Compound	Symmetry	Case	Method	Result
Sn2GeN4	Imma	-	v2-sregTM	mean electron mass 0.12 electron masses
CaPt2In7	Fmmm	Pb substitutional on In (12-fold site), 1 in 21	r2SCAN	substitution energy 0.22 eV
ScHf2Ir9	P4/mmm	neutral missing Ir atom (site 1 of 4), 24-atom cell	LDA	density of states within about 0.4 eV of the Fermi level 0.863 states/eV per atom
Ca4Ir	I41/amd	(0 0 1) facet, 4.0 Å film	HSE06	theoretical band gap 0.00 eV
SrBeSbH	P3m1	-	PBEsol	bulk modulus 53 GPa
Ca2BiF	P4/nmm	-	PBEsol	hole mass (harmonic mean over directions) 0.310 m_e; shear modulus (Hill average) 26.77 GPa; Young's modulus (Hill average) 67.52 GPa; elastic constant C11 80.28 GPa; elastic constant C12 35.11 GPa
cubic BaNbO3	-	Rb substitutional on Ba, 1 in 8	r2SCAN	lattice constant a 4.092 Å; mean distance from the doped site to its 12 nearest neighbours 2.926 Å; change in volume per atom -0.562 %
IrPt3	P4/nmm	-	HSEsol	theoretical band gap 0.00 eV